Computed values

[r2SCAN molecular dynamics] initially bare Si(100), with buckled dimers (p(2×2)), after adding 10.2 Cl per nm², one impact of a neutral 15 eV Ar atom, incident along the normal, on a line that passes 1.55 Å from Cl 0.7 Å below the top and 1.81 Å from Cl 1.9 Å below the top, slab at 0 K (remark: not checked against measurements; the total energy wasn't well conserved; one trajectory, not a mean): kinetic energy of the reflected Ar = 0.81 eV, share of its energy that the reflected Ar keeps = 5.4 %